First-principles data

formula	space group	case	method	result
ordered ZnSe0.5Te0.5	#156	ε_biax = +2% in the (0001) plane	Stillinger-Weber (force field)	cell volume per atom 26 Å^3/atom
GeSc2Se2Te2	#160	-	rVV10	DOS within ~0.2 eV of E_F 0.205 states/eV per atom